Simulation summary

[r²SCAN] zirconium monotelluride (ZrTe) (P-6m2): ΔEf = -1.04 eV/atom
[r²SCAN] TbB12 (Fm-3m): ΔEf = -0.27 eV/atom
[GGA-PBEsol] Ti16GaSi31 (C2): ΔEf = -0.65 eV/atom
[r²SCAN] brookite (titanium dioxide): ΔEf = -3.34 eV/atom; vs measured: formation enthalpy -941.8 kJ/mol (brookite, 298 K)
[r²SCAN+U+rVV10] MnGe2Se4 (C2/m): ΔEf = -0.40 eV/atom
[r²SCANh] MnCs4F6 (R-3c): ΔEf = -2.96 eV/atom
[r²SCAN+rVV10] TiSc3N4 (R-3m): ΔEf = -2.21 eV/atom
[r²SCAN] In3Fe5Ge2 (Cmcm): ΔEf = 0.05 eV/atom
[r²SCAN] ScCoSn (Pnma): ΔEf = -0.45 eV/atom
[r²SCAN] FeY (Cmcm): ΔEf = 0.12 eV/atom
[r²SCAN+rVV10] Sc5Li3Te8 (R-3m): ΔEf = -1.38 eV/atom
[HSE] ZrNi8Pb7I8O48 (C2): ΔEf = -0.80 eV/atom
[r²SCAN] V15LiC8 (Cm): ΔEf = -0.45 eV/atom
[r²SCAN+rVV10] Al2Ni3Ca (P6/mmm): ΔEf = -0.46 eV/atom
[r²SCAN+rVV10] Au3Rb3Sb2 (R-3m): ΔEf = -0.51 eV/atom
[GGA-PBEsol] Ga8TlPd16Zr7 (Fm-3m): ΔEf = -0.69 eV/atom
[r²SCAN] Zr2HfThC4 (R3m): ΔEf = -0.77 eV/atom
[r²SCAN+rVV10] nickel(II) telluride (NiTe) (R-3m): ΔEf = -0.17 eV/atom; vs measured: NiTe (NiAs type, P63/mmc): formation enthalpy -8.52 kcal/mol (298 K)
[r²SCAN+U] monoclinic potassium chromium trifluoride: ΔEf = -2.87 eV/atom
[r²SCANh] CdMg16Sr7P16 (Cm): ΔEf = -1.08 eV/atom
[r²SCAN] Al2EuSe4 (Cccm): ΔEf = -1.44 eV/atom
[r²SCAN] LiYS2O8 (I-4): ΔEf = -2.17 eV/atom
[HSE] AuMg2BS4 (I-42m): ΔEf = -0.87 eV/atom
[r²SCAN] Co3Tm2Si5 (C2/c): ΔEf = -0.73 eV/atom
[r²SCAN] D024 HfPt3 (P63/mmc): ΔEf = -1.15 eV/atom; vs measured: formation enthalpy -513 kJ/mol (298 K)
[r²SCAN+rVV10] Zr5As2Te4 (C2/m): ΔEf = -1.19 eV/atom
[r²SCAN] HfSc5N5 (Cm): ΔEf = -1.99 eV/atom
[r²SCAN+rVV10] Mg7Ba2 (R-3m): ΔEf = -0.07 eV/atom
[r²SCAN] FeB-type hafnium monoboride: ΔEf = -0.79 eV/atom; vs measured: HfB (phase not stated): formation enthalpy -47 kcal/mol (298 K)
[optB86b-vdW] gallium(I) bromide (GaBr) (Cmcm): ΔEf = -0.59 eV/atom
[r²SCAN] Ag3Li (Pm-3m): ΔEf = -0.11 eV/atom
[r²SCAN] Nb4InCu8Y3Sr8O32 (P1): ΔEf = -2.52 eV/atom